## 6-coordinate surface site on α-AlF$_{3}$(01$\bar{1}$2), ligand transfer F* + SiCl4 → Cl* + SiFCl3, which hands Cl to a top Al atom (originally bonded to 6 F; already with 1 Cl in place of as many F), surface area of 1.92 nm² per cell
r2SCAN+rVV10 results
remark: not checked against measurements
adsorption energy of the reactant in the initial state, negative when bound: -0.65 eV
final-state energy before desorption, relative to the separated reactants: 0.39 eV
reaction energy from the separated reactants to the separated products, in the surface's lowest form found: 0.34 eV

## otherwise H-covered Si(001)-2×1, reaction C2H2(g) → C2H2* (addition to dangling bonds; one C atom bonds to each site) at the two atoms of one dimer (bare Si and bare Si), 2.36 nm² cell
HSE06-D3(BJ)//r2SCAN+rVV10 with a ωB97M-V cluster correction results
remark: not checked against measurements
ΔE$_{ads}$ before reaction (negative if bound): -0.46 eV
reaction energy relative to the separated reactants: -3.08 eV

## surface-fluorinated wurtzite ZnO(10$\bar{1}$0), θ(F) = 11.9 nm⁻², ligand transfer F* + Zn(CH3)2 → CH3* + ZnF(CH3), which hands CH3 to a top Zn atom (originally bonded to 4 F and 1 O), surface area of 1.34 nm² per cell
r2SCAN+rVV10 results
remark: not checked against measurements; the surface is metastable, as it has a lower form
adsorption energy of the reactant in the initial state, negative when bound: -0.61 eV
reaction energy from the separated reactants to the separated products, in the surface's lowest form found: 0.28 eV

## hydroxylated α-quartz SiO$_{2}$(0001) with 9.7 geminal silanols per nm², etch step (*O)2Si(OH)2 + FNO(g) → (*O)2SiF(OH) + OH(NO)(g) (FNO replacing OH), surface area of 1.44 nm² per cell
RPBE//r2SCAN+rVV10 results
remark: not checked against measurements
adsorption energy of the reactant in the initial state, negative when bound: 0.09 eV
ΔE (separated reactants → separated products): -0.28 eV
reaction energy ΔE = E(separated products) − E(separated reactants), best site found: -0.33 eV
final-state energy before desorption, relative to the separated reactants: -0.24 eV
desorption energy of the gaseous reaction product: -0.04 eV